DFT results

We ran DFT (LDA) on a free-standing 2D crystal of HgSbS3 in No. 2 (1 monolayer) and found that its ionization potential (IP) is 6.07 eV.
When a film with its surfaces parallel to the (100) planes of TiNbO4 (thickness ≈ 10 Å, indexed as {110} in the underlying tetragonal cell, S substituted for the outermost O) is calculated with AM05, the total magnetic moment per atom is 0.05 μB per atom.
We ran r²SCAN+D3(BJ) on AgBiBa6N2 in No. 187 (remark: doubtful) and found that its near-Fermi-level density of states (DOS, window half-width ≈ 0.4 eV) is 0.539 states/eV per atom.
When Zn substituting for Al (site 1 of 3) in Ga2Al3P5 in Cm (11.1% Zn) is calculated with DFT-r2SCAN, the average distance from the impurity site to the 4 nearest atoms is 2.362 Å and the relative variation of the volume per atom is -0.215 %.
We ran optB88-vdW on a sheet of TiS2 in P-3m1 (5 layers) and found that its work function Φ is 5.91 eV.
We ran PET-OMAD-S (machine-learned potential) on the (11-20) LuScPt2Bi2 surface in No. 160 (film thickness 4.7 Å) and found that its surface energy is 1.05 J m-2.
When Ge2Bi2Se5 in Cm is calculated with PET-OMat-S (machine-learned potential), the atomic volume is 28.6 Å³/atom.
When the (11-20) InGa2Al2Sb5 surface in No. 160 (film thickness 6.7 Å) is calculated with DFT-PBE, the average nearest-neighbor distance is 2.703 Å, the slab thickness between the outermost nuclei is 5.298 Å and the smallest interatomic separation is 2.670 Å.
When a neutral C interstitial in TaNbCN in No. 156 (simulation box of 36 atoms) is calculated with DFT-r2SCAN, the near-Fermi-level density of states (DOS, window half-width ≈ 0.4 eV) is 0.363 states/eV per atom.
We ran DFT (LDA) on the (11-20) Mg2STe surface in No. 156 (film thickness 10.7 Å) and found that its ionization potential (IP) is 5.70 eV.
When the (11-20) MgZnO2 surface in No. 187 (film thickness 7.0 Å) is calculated with DFT-PBEsol, the ionization potential (IP) is 4.84 eV.
When neutral Ga on the Sc site in Sc2Ga2SiO8 in No. 12 (39-atom supercell, elemental reference states) is calculated with DFT-PBEsol, the formation energy is 3.83 eV.
We ran DFT (LDA) on a neutral As vacancy (site 3 of 4) in In5NAs4 in Cm (30-atom cell) and found that its near-Fermi-level density of states (DOS, window half-width ≈ 0.4 eV) is 0.153 states/eV per atom.
We ran r²SCAN+D4 on the (001) surface of CuS2 in Pa-3 (11.6 Å film) (remark: doubtful: it includes the strain energy of another functional's geometry) and found that its surface energy is 0.46 J m-2.
We ran r²SCAN+rVV10 on a neutral vacant Pt site in FeCo2PtNi4 in No. 115 (simulation box of 32 atoms) and found that its near-Fermi-level density of states (DOS, window half-width ≈ 0.4 eV) is 0.800 states/eV per atom, its electron spin polarization in an energy window around EF is -64.24 %, its total spin moment per cell is 38.82 Bohr magnetons and its largest on-site spin moment is 3.039 Bohr magnetons.
We ran DFT-r2SCAN on Cl at the S position (site 4 of 4) in HfTiS4 in No. 7 (sublattice concentration 1/16) and found that its substitution energy E_sub is -0.56 eV.
When the (11-20) GaBP2 surface in No. 160 (film thickness 7.0 Å) is calculated with MACE-MPA-0 (machine-learned potential), the surface energy is 0.43 J m-2.
We ran r²SCAN+rVV10 on a free-standing 2D crystal of 1T-chromium ditelluride (2-layer slab) and found that its near-Fermi-level density of states (DOS, window half-width ≈ 0.2 eV) is 0.452 states/eV per atom, its electron spin polarization in an energy window around EF is 35.04 % and its largest on-site spin moment is 3.067 Bohr magnetons.
We ran revPBE on a neutral Cu interstitial in SnSi7 in No. 35 (Sn-rich environment, 24 atoms per supercell) (remark: doubtful: it includes the strain energy of another functional's geometry) and found that its formation energy is 1.30 eV.
Experiment gives Sb2Se1.5Te1.5 (alloy) an optical gap of 0.09 eV (optical properties). We ran r²SCAN+D4 on Sb4Se3Te3 in No. 12 (remark: doubtful: the gap is so narrow that the bands may be crossed or inverted) and found that its calculated energy band gap is 0.14 eV.
We ran DFT-PBE on a neutral vacant Ti site in TiZr2N3 in No. 164 (24-atom supercell, elemental reference states) and found that its formation energy is 3.33 eV.
When InGaN2 in No. 31 is calculated with GFN1-xTB (tight binding), the atomic volume is 14.9 Å³/atom.
When a free-standing 2D crystal of In5GaTe6 is calculated with LAK, the electron affinity (EA) is 3.53 eV.
We ran SevenNet-l3i5 (machine-learned potential) on HfGeTiSiO8 in I-4m2 and found that its frequency of the highest optical mode at Γ in the computed cell is 951.7 cm⁻¹.